With PBEsol on HSE06 geometries, we obtain for nitrogen in an interstitial position (N_i) in beta-SiC (3C polytype, charge 0, spin 1/2, about C2v symmetry, nucleus: C with 4 Si at 1.85 to 1.89 Å, 2.79 Å from the atom with the most spin, mean of 4 alike) an isotropic ¹³C hyperfine coupling constant of 15.3 MHz, an axial component b of the carbon-13 hyperfine tensor (A∥ = a + 2b) of 2.85 MHz and a net unpaired spin inside the atomic Voronoi polyhedron of 0.027 electrons.